Calculated properties

formula, case, method, remark, result
initially clean monoclinic HfO2(-111) with 0.8 O per nm² each replaced by 2 Cl, "reaction O(surface) + 2 HCl(g) → 2 Cl(surface) + H2O(g), 1.31 nm² surface cell", rev-vdW-DF2//r2SCAN+rVV10, not checked against measurements, mean reaction energy (from zero up to this coverage) -2.08 eV
"bare W(110) following chlorine adsorption, 7.1 × 10¹⁴ cm⁻² Cl added", "reaction 1/2 Cl2(g) → Cl(surface), 0.85 nm² surface cell", RPBE//r2SCAN+rVV10, r2SCAN+rVV10 missed its lab check, mean reaction energy (from zero up to this coverage) -2.18 eV; mean reaction energy (from 4.7 per nm² up to this coverage) -1.89 eV
"bare Rh(111) following hydrogen adsorption, 16.1 × 10¹⁴ cm⁻² H added", "reaction 1/2 H2(g) → H(surface), 0.75 nm² surface cell", r2SCAN+rVV10, this method missed its lab check; r2SCAN+rVV10's magnetism here may be an artefact, mean reaction energy (from zero up to this coverage) -0.59 eV; mean reaction energy (from 12.1 per nm² up to this coverage) -0.55 eV
1L-MoS2 after S → 2 O exchange at 5.7 S sites per nm², "reaction S(surface) + O2(g) → 2 O(surface) + 1/2 S2(g), 1.40 nm² surface cell", HSE06//r2SCAN+rVV10, "not checked against measurements; a rebuilt layer, which a real surface needn't reach", mean reaction energy (from zero up to this coverage) -1.21 eV
"Mo(110)-(2×1)-O (0.5 ML, threefold hollow sites) after adsorption of 21.5 F atoms/nm²", "reaction F(g) → F(surface), 1.12 nm² surface cell", rev-vdW-DF2//r2SCAN+rVV10, "r2SCAN+rVV10 missed its lab check; a rebuilt layer, which a real surface needn't reach", mean reaction energy (from zero up to this coverage) -4.51 eV
"α-quartz SiO2(0001) with 9.7 geminal silanols per nm², after adsorbing 5.6 HF per nm²", "reaction HF(g) → HF(surface, split or whole), 1.44 nm² cell", (RPA+rSE)@PBEsol//r2SCAN+rVV10, not checked against measurements, mean reaction energy (from zero up to this coverage) -0.71 eV
"initially bare Al(100), after adsorbing 25.1 H per nm²", "reaction 1/2 H2(g) → H(surface), 1.27 nm² cell", r2SCAN+rVV10, "this method missed its lab check; a rebuilt layer, which a real surface needn't reach", mean reaction energy (from zero up to this coverage) -0.02 eV; mean reaction energy (from 18.9 per nm² up to this coverage) 0.05 eV
"(0001) surface of β-Si3N4 at initial F and NH coverages of 6.0 and 6.0 nm⁻², respectively, after substitution of 3 F for each of 4.0 N atoms per nm²", "reaction N(surface) + 3/2 F2(g) → 3 F(surface) + 1/2 N2(g), 1.50 nm² surface cell", RPBE//r2SCAN+rVV10, "not checked against measurements; a rebuilt layer, which a real surface needn't reach", mean reaction energy (from zero up to this coverage) -9.89 eV
"AlN(10-10), with one F on each top Al and one H on each top N, after replacing 2.2 N per nm² by 3 F each", "reaction N(surface) + 3/2 F2(g) → 3 F(surface) + 1/2 N2(g), 0.93 nm² surface cell", r2SCAN+rVV10, "not checked against measurements; a rebuilt layer, which a real surface needn't reach", mean reaction energy (from zero up to this coverage) -10.08 eV
"bare Cu(111) following chlorine adsorption, 4.6 × 10¹⁴ cm⁻² Cl added", "reaction HCl(g) → Cl(surface) + 1/2 H2(g), 0.66 nm² surface cell", RPBE//r2SCAN+rVV10, r2SCAN+rVV10 missed its lab check, mean reaction energy (from zero up to this coverage) -0.58 eV
"bare Ru(0001) following sulfur adsorption, 1.3 × 10¹⁴ cm⁻² S added", "reaction H2S(g) → S(surface) + H2(g), 0.76 nm² surface cell", rev-vdW-DF2//r2SCAN+rVV10, r2SCAN+rVV10 missed its lab check, mean reaction energy (from zero up to this coverage) -2.72 eV
hydroxylated α-Al2O3(0001) with 15.3 × 10¹⁴ bridging OH cm⁻² and 4.4 × 10¹⁴ adsorbed HF cm⁻², "reaction HF(g) → HF(surface, split or whole), 1.37 nm² surface cell", HSE06//r2SCAN+rVV10, "not checked against measurements; a rebuilt layer, which a real surface needn't reach", mean reaction energy (from zero up to this coverage) -1.19 eV; mean reaction energy (from 2.9 per nm² up to this coverage) -1.16 eV
"H-covered Si(100) at 5.1 H atoms/nm², starting from the clean p(2×2) buckled-dimer surface", "reaction H(g) → H(surface), 1.18 nm² surface cell", rev-vdW-DF2//r2SCAN+rVV10, r2SCAN+rVV10 missed its lab check on metals, mean reaction energy (from zero up to this coverage) -3.36 eV
"hydroxylated monoclinic ZrO2(-111), with 4.5 bridging OH per nm², after adsorbing 1.5 HF per nm²", "reaction HF(g) → HF(surface, split or whole), 1.33 nm² cell", r2SCAN+rVV10, "not checked against measurements; a rebuilt layer, which a real surface needn't reach", mean reaction energy (from zero up to this coverage) -1.81 eV; mean reaction energy (from 0.8 per nm² up to this coverage) -1.81 eV
"HF-treated TiO2 anatase (101) (bare before treatment, 3.4 HF/nm² adsorbed)", "reaction HF(g) → HF(surface, split or whole), 1.16 nm² surface cell", HSE06//r2SCAN+rVV10, "not checked against measurements; a rebuilt layer, which a real surface needn't reach", mean reaction energy (from zero up to this coverage) -1.13 eV; mean reaction energy (from 2.6 per nm² up to this coverage) -1.10 eV
"initially bare InP(110), after adsorbing 12.2 H per nm²", "reaction H(g) → H(surface), 1.47 nm² cell", r2SCAN+rVV10, "this method missed its lab check on metals; a rebuilt layer, which a real surface needn't reach", mean reaction energy (from zero up to this coverage) -2.38 eV
rearranged OH-terminated amorphous InGaZnO4 after adsorption of 3.4 HF/nm², "reaction HF(g) → HF(surface, split or whole), 1.16 nm² surface cell", rev-vdW-DF2//r2SCAN+rVV10, "not checked against measurements; a rebuilt layer, which a real surface needn't reach; one patch of a glass that a learned potential made", mean reaction energy (from zero up to this coverage) -1.25 eV; mean reaction energy (from 1.7 per nm² up to this coverage) -1.12 eV
"initially bare Si0.5Ge0.5(100), with buckled dimers (p(2×2)), after adsorbing 1.6 Br per nm²", "reaction 1/2 Br2(g) → Br(surface), 1.23 nm² cell", r2SCAN+rVV10, this method missed its lab check on metals; one random arrangement of the alloy, mean reaction energy (from zero up to this coverage) -2.21 eV
"reconstructed bare β-Ga2O3(010) after substitution of Cl for O (7.3 O sites per nm², 2 Cl per site)", "reaction O(surface) + 2 HCl(g) → 2 Cl(surface) + H2O(g), 1.37 nm² surface cell", HSE06//r2SCAN+rVV10, "not checked against measurements; a rebuilt layer, which a real surface needn't reach", mean reaction energy (from zero up to this coverage) -1.32 eV; mean reaction energy (from 5.1 per nm² up to this coverage) -0.54 eV
"H-covered Ge(100) at 9.4 H atoms/nm², starting from the clean p(2×2) buckled-dimer surface", "reaction H(g) → H(surface), 1.28 nm² surface cell", RPBE//r2SCAN+rVV10, "r2SCAN+rVV10 missed its lab check on metals; a rebuilt layer, which a real surface needn't reach", mean reaction energy (from zero up to this coverage) -2.50 eV
"fluorinated bixbyite In2O3(111), with 3.4 bridging F per nm², after replacing 3.4 O per nm² by 2 F each", "reaction O(surface) + 2 HF(g) → 2 F(surface) + H2O(g), 1.78 nm² surface cell", rev-vdW-DF2//r2SCAN+rVV10, "not checked against measurements; a rebuilt layer, which a real surface needn't reach", mean reaction energy (from zero up to this coverage) -1.12 eV; mean reaction energy (from 2.3 per nm² up to this coverage) -0.99 eV
"hydroxylated wurtzite-structure ZnO(0001) with 5.6 bridging OH per nm², following replacement of 0.9 OH per nm² with F", "reaction OH(surface) + 1/2 F2(g) → F(surface) + 1/2 O2(g) + 1/2 H2(g), 1.08 nm² surface cell", RPBE//r2SCAN+rVV10, not checked against measurements; the polar slab has an unscreened field, mean reaction energy (from zero up to this coverage) -0.78 eV
"bixbyite-type Y2O3(111) prehydroxylated with 3.1 OH/nm² in bridge sites, after uptake of 3.1 HF/nm²", "reaction HF(g) → HF(surface, split or whole), 1.94 nm² surface cell", HSE06//r2SCAN+rVV10, "not checked against measurements; a rebuilt layer, which a real surface needn't reach", mean reaction energy (from zero up to this coverage) -2.06 eV; mean reaction energy (from 2.1 per nm² up to this coverage) -1.96 eV